[DFT-HSE06] GdSnI8O23Cl in No. 1: computed direct gap E_g^dir = 4.07 eV